First-principles data

optB86b-vdW run on Cr2SiO4 (#70) finished: Cr spin magnetic moment m_s = 2.61 μB